DFT results

compound	space group	functional	result
ordered CoGe0.4Si0.6	No. 123	r²SCAN	density of states within about 0.2 eV of the Fermi level 0.287 states/eV per atom; spin polarisation near the Fermi level -9.20 %; largest spin moment on one atom 0.928 μB
NbAs2	No. 139	vdW-DF-cx	density of states within about 0.2 eV of the Fermi level 0.465 states/eV per atom; mean Fermi velocity 8.135 10⁵ m/s
ordered Ta0.5Nb0.5N	No. 123	DFT-LDA	density of states within about 0.2 eV of the Fermi level 0.415 states/eV per atom; mean Fermi velocity 8.457 10⁵ m/s
antifluorite Rh2P	-	r²SCAN	density of states within about 0.2 eV of the Fermi level 0.312 states/eV per atom; mean Fermi velocity 8.781 10⁵ m/s